Compound & Symmetry & Functional & Result \\
\hline
tetragonal Cr₃Ir₄O₁₄ & P4₂/mnm & r²SCAN+U & magnetic moment per atom 0.0 μ_B/atom \\
tetragonal TiBeC & P4/nmm & PBE & incompressibility 221 GPa \\